compound & space group & case & method & remark & result \\
\hline
Pt5Zn intermetallic & P4/mmm & Ni_Pt defect (site 2 of 3), 1 of 20 replaced & HSE06 hybrid DFT & - & density of states within about 0.4 eV of the Fermi energy 0.773 states/eV per atom \\
La2AsSe & P4/mmm & (110) surface, 12.1 Å film & optB88-vdW & - & electron work function 2.93 eV \\
SrNbO3 & R-3c & (11-20) surface, 11.4 Å film & DFT (PBEsol) & - & electron work function 2.78 eV \\
NbRhAl2 intermetallic & - & slab model of the (110) surface, thickness t ≈ 8 Å (ordered-cell indices), Co substitution at the outermost Al sites & HSE06 hybrid DFT & doubtful: the result may owe much to the strain of another method's geometry & electron work function 4.08 eV \\
Mo3S2Se4 & Cm & - & HSE06+D3(BJ) & doubtful & electron band mass 0.59 m₀ \\
calcium silver sulfide CaAg2S2 & P-3m1 & (11-20) slab, 6.2 Å slab & DFT-LDA & - & CBM depth below vacuum 4.18 eV \\
nickel antimonide Ni3Sb & Pm-3n & neutral V_Ni defect, cell size N_atoms = 32 & r2SCAN meta-GGA & doubtful: the average over energy may be far from the value at the Fermi level itself, and can even change the other way & density of states within about 0.4 eV of the Fermi energy 1.065 states/eV per atom \\
sodium rhodium fluoride NaRhF6 & Fm-3m & - & r2SCAN meta-GGA & - & density of states within about 0.2 eV of the Fermi energy 0.935 states/eV per atom; spin polarisation near the Fermi level -100 %; largest local spin magnetic moment μ_spin 1.087 Bohr magnetons \\
cadmium mercury zinc selenide Cd4HgZn3Se8 & Cm & neutral Cd_Zn defect (site 1 of 3), cell size N_atoms = 32 & r2SCAN meta-GGA & - & average outward breathing displacement of the defect's nearest neighbours 0.145 Å; maximum host-atom displacement 0.191 Å \\
LaBrI2 & P2_1/m & - & HSEsol+SOC & - & computed VBM–CBM gap 3.10 eV \\
C54 TiSi2 (110) surface & - & 8.2 Å slab & rMS-RPBEl & - & density of states within about 0.2 eV of the Fermi energy 0.539 states/eV per atom \\
MgRhCuSn intermetallic & F-43m & (110) slab, 8.9 Å slab & r2SCAN meta-GGA & - & electron work function 4.08 eV \\